DFT results

monoclinic HfO2 (P21/c), Ag on Hf's site, net spin 1 μB at charge 0 and 0 μB at charge -1 by DFT (r2SCAN) (remark: one charge is never the lowest (negative U); such energies were too low in their lab check) → vertical PL energy, conduction band electron captured by the defect at q = 0 2.93 eV
GaN, complex of a Ga vacancy defect and a N vacancy defect, net magnetization 0 μB (q = 0), 1 μB (q = -1) by HISS (remark: a lower electronic state was found; such values missed their lab check) → vertical PL energy, conduction band electron captured by the defect at q = 0 0.66 eV, vertical photoionization energy for hole emission from charge state 0 3.40 eV
β-Si3N4 (P63/m), Sb on Si's site, net spin 1 μB at charge 0 and 0 μB at charge -1, in a metastable form at charge 0 by DFT (r2SCAN) (remark: it has rearranged away from the named sites; one charge is never the lowest (negative U); such energies were too low in their lab check) → vertical PL energy, conduction band electron captured by the defect at q = 0 2.93 eV, vertical optical transition energy for electron ionization at q = -1 4.58 eV, vertical emission energy for radiative hole capture at charge state -1 0.41 eV, vertical photoionization energy for hole emission from charge state 0 2.05 eV
diamond cubic Si (Fd-3m), Zn on Si's site next to a vacancy of Si, net spin 1 μB at charge -1 and 2 μB at charge -2, in a metastable form at charge -2 by DD-r2SCAN (remark: it has rearranged away from the named sites; the spin is unsure; such values missed their lab check) → vertical PL energy, conduction band electron captured by the defect at q = -1 0.16 eV, vertical optical transition energy for electron ionization at q = -2 0.36 eV, vertical emission energy for radiative hole capture at charge state -2 0.79 eV, vertical photoionization energy for hole emission from charge state -1 0.99 eV
4H-SiC (P6₃mc), complex of a Cl atom occupying a C lattice site and a C vacancy defect, both on k sites of C, spin moment 0 μB in charge state +3 and 1 μB in charge state +2, metastable in charge state +3 by hybrid DFT (HSE06) (remark: such energies were too low in their lab check) → vertical PL energy, conduction band electron captured by the defect at q = +3 1.53 eV, vertical optical transition energy for electron ionization at q = +2 2.74 eV, vertical emission energy for radiative hole capture at charge state +2 0.40 eV, vertical photoionization energy for hole emission from charge state +3 1.61 eV
alpha-quartz SiO₂ (P3₂21), Os atom occupying a Si lattice site, total spin moment of 0 μB in the 0 charge state and 1 μB in the -1 charge state, with a metastable structure in the -1 charge state by HISS (remark: the spin is unsure; a lower electronic state was found; such values missed their lab check) → vertical PL energy, conduction band electron captured by the defect at q = 0 1.40 eV, vertical optical transition energy for electron ionization at q = -1 5.14 eV, vertical emission energy for radiative hole capture at charge state -1 3.84 eV, vertical photoionization energy for hole emission from charge state 0 7.57 eV
ZnGaInO₄ (P2/m), antisite Zn on the Ga sublattice, no cation disorder, net spin moment per supercell 1 μB in charge state 0 and 0 μB in charge state -1 by DFT (r2SCAN) (remark: such energies were too low in their lab check) → vertical PL energy, conduction band electron captured by the defect at q = 0 1.15 eV, vertical photoionization energy for hole emission from charge state 0 0.65 eV
monoclinic ZrO2 (P21/c), Rh on Zr's site, net spin 1 μB at charge -4 and 0 μB at charge -5, in a metastable form at charge -5 by DFT (r2SCAN) (remark: one charge is never the lowest (negative U); it has rearranged away from the named sites; one charge would lose its carrier to a band; the host also self-traps holes; such energies were too low in their lab check) → vertical emission energy for radiative hole capture at charge state -5 2.84 eV
cubic diamond (C), As substitutional, net magnetization 0 μB (q = +1), 1 μB (q = 0) by DD-r2SCAN (remark: such values missed their lab check) → vertical PL energy, conduction band electron captured by the defect at q = +1 0.24 eV, vertical optical transition energy for electron ionization at q = 0 0.51 eV, vertical emission energy for radiative hole capture at charge state 0 5.08 eV, vertical photoionization energy for hole emission from charge state +1 5.34 eV
β-Ga2O3 (C2/m), interstitial N, net spin 0 μB at charge +3 and 1 μB at charge +2, in a metastable form at charge +3 by hybrid DFT (HSE06) (remark: the same atoms are lower as another defect; such energies were too low in their lab check) → vertical PL energy, conduction band electron captured by the defect at q = +3 1.31 eV
bixbyite In₂O₃, Cr atom occupying an In lattice site, indium site having 6 oxygen neighbours, mean distance 2.19 Å, excess of spin-up over spin-down worth 1 μB at charge +2 and 2 μB at charge +1 by hybrid DFT (HSE06) (remark: such energies were too low in their lab check) → vertical PL energy, conduction band electron captured by the defect at q = +2 0.73 eV
A-type La₂O₃, O vacancy defect, on O bonded to 4 La at 2.39 Å on average, magnetization 0 μB per cell at charge +2 and 1 μB per cell at charge +1, not the lowest-energy form at charge +1 by DFT (r2SCAN) (remark: such energies were too low in their lab check) → vertical PL energy, conduction band electron captured by the defect at q = +2 0.20 eV, vertical optical transition energy for electron ionization at q = +1 2.19 eV